First-principles data

| compound | space group | case | theory | result | measured |
|---|---|---|---|---|---|
| TbBS3 | Pna21 | - | DFT-r2SCAN | hydrostatic piezoelectric strain constant 2.7 pC/N; minimum principal converse piezoelectric coefficient d with the field along the polar axis -0.3 pC/N; maximum shear-mode piezoelectric charge coefficient 7.4 pC/N; max. thickness-shear k² 2.0 % | - |
| GaSeBr | Pca21 | - | DFT-r2SCAN | conduction-band effective mass 0.37 m0 | - |
| MgNb2O4 | Pnnm | temperature: 300 | Boltzmann equation in PET-MAD, on a structure that the potential relaxed and DFT didn't | Tr(κ_L)/3 at 300 K (BTE, ML interatomic potential) 27.65 W/mK; lattice thermal conductivity along the most conductive direction at 300 K from the Boltzmann transport equation with a machine-learned potential 41.70 W/mK; lattice contribution to the thermal conductivity at 300 K, minimized over direction (Boltzmann equation, ML interatomic potential) 9.45 W/mK; ratio of maximum to minimum directional lattice thermal conductivity at 300 K from the Boltzmann transport equation with a machine learning interatomic potential 4.41; average lattice thermal conductivity without isotope scattering at 300 K from the Boltzmann transport equation with a machine-learned interatomic potential 28.10 W/mK; average phonon linewidth as a percentage of frequency at 300 K from a BTE calculation with a machine learning potential (MLP) 0.6 % | - |
| CrB-type scandium monosilicide | Cmcm | - | DFT-PBEsol | bulk resistivity at room temperature 17.3 μΩ cm | resistivity 30 μΩ cm (293 K) |